Simulation summary

With HSE06, we obtain for HgAsBr in P21/m a calculated least direct gap of 1.99 eV, a calculated band gap with spin-orbit coupling of 1.79 eV and a calculated least direct gap with spin-orbit coupling of 1.98 eV.
With HSE06, we obtain for RbBiMnCl6 in P-31c a calculated least direct gap of 4.77 eV and a calculated band gap with spin-orbit coupling of 3.75 eV.